Ru2CoNi (space group Pmmm) by SevenNet-l3i5 (machine-learned potential) (remark: without LO-TO splitting) → ω_max(Γ) 266 cm-1
SiV2MoO10 (space group No. 81) by PBE+D3(BJ) (remark: without LO-TO splitting) → ω_max(Γ) 1010 cm-1